Computed values

- Ti2CN (I41/amd), iron diffusing by the vacancy mechanism, alloy with ordered site occupancy, diffusing atom at a Ti lattice site, forming a pair with a missing Ti atom: PBEsol on r²SCAN geometries m_Fe at the TS 1.26 Bohr magnetons
- V_O with added H near the a-Al2O3/a-SiO2 interface, 1.2 Å from interface 2 on the amorphous Al2O3 side: HSE (remark: one site in one model; this method missed its lab check) isotropic 27Al hyperfine splitting constant of the atom bearing the most spin density, in the 0 charge state 1243.7 MHz
- amorphous oxide with a metal composition of In:Ga:Zn = 1:4:1, Ga atom (bonded to 5 O at 1.87 to 2.10 Å), defect-free, melt-quenched sample 5: r²SCAN with semicore states (remark: such values missed their lab check; a learned potential made the glass) ⁷¹Ga quadrupole coupling C_Q (eQV_zz/h) 16.8 MHz
- α-alumina, carbon-fluorine pair (C_O–F_O), Q = +1, S = 1, ~C1: r²SCAN on HSE06 geometries (remark: such values missed their lab check; the ground state is unsure; not corrected for spin contamination) spin-spin contribution to the zero-field splitting D 21641 MHz, unsigned ZFS E value (electron spin dipolar term only) 150 MHz
- amorphous In-Ga-O with In:Ga = 3:1, O atom (bonded to 3 In and 1 Ga at 1.85 to 2.52 Å), defect-free, melt-quenched sample 7: r²SCAN with semicore states (remark: such values missed their lab check; a learned potential made the glass; the sign means little, as η is near 1) ¹⁷O quadrupolar coupling constant C_Q 3.20 MHz
- thermal ALD of Ti5Si3 on Si/Ti-terminated Ti5Si3(0001) from TiF4, then SiH2I2, doses: 10 Pa for 2 s then 100 Pa for 10 s, with 5 s purges: a mean-field microkinetic model on r²SCAN+rVV10//rev-vdW-DF2 (worse than guessing on published processes) (remark: this model missed its lab check; some by-products' volatility is assumed; no growth of Ti5Si3; that may be false, as this functional puts deposition too far uphill) net growth per cycle (GPC) of Si at 200 °C 0.00 atoms/nm², net growth per cycle (GPC) of Ti at 200 °C 0.00 atoms/nm²
- am-Ga2O3, interstitial H (charge -1): r²SCAN (remark: not checked against measurements; a learned potential made the glass; with the core hole its sign may differ; some sites aren't minima in HSE06; some sites include a lasting rearrangement of the glass; most sites probably have a lower form) site-to-site 1σ variation in the initial-state O 1s CLS for 33 sites, each an average over O within 4 Å of the defect, relative to the same atoms without the defect 0.13 eV
- baddeleyite-type hafnium oxide, silicon-titanium pair (Si_Hf–Ti_Hf), charge -1, spin 1/2, about C1 symmetry, nucleus: O with 1 Si at 1.65 Å, 1 Ti at 2.02 Å and 1 Hf at 2.08 Å, 2.02 Å from the atom with the most spin: r²SCAN on HSE06 geometries (remark: in a test radical the isotropic part was over 25% off the all-electron value) ¹⁷O isotropic hyperfine coupling constant 2.59 MHz, A_dip(¹⁷O) (A∥ = A_iso + 2A_dip) -1.14 MHz